Calculated properties

When K on Zn's site in ZnInGaO4 in R3m is calculated with DFT (r2SCAN), the distance from the K atom to its nearest neighbour, O (charge 0) is 2.28 Å, the displacement of the K atom from the lattice site (charge 0) is 0.10 Å, the distance from the K atom to its nearest neighbour, O (charge -1) is 2.28 Å and the displacement of the K atom from the lattice site (charge -1) is 0.10 Å.
We ran DFT (r2SCAN) on K at the Bi position in ferroelectric SrBi2Ta2O9 (remark: this charge state isn't settled) and found that its distance from the K atom to its nearest neighbour, O (charge -2) is 2.63 Å and its displacement of the K atom from the lattice site (charge -2) is 0.52 Å.
When K in an interstitial position in sinoite (Si2ON2) is calculated with DD-RSH-CAM (remark: this charge state isn't settled), the distance from the K atom to its nearest neighbour, O (charge -1) is 2.45 Å, the distance from the K atom to its nearest neighbour, O (charge -2) is 2.47 Å and the distance from the K atom to its nearest neighbour, O (charge -3) is 2.49 Å.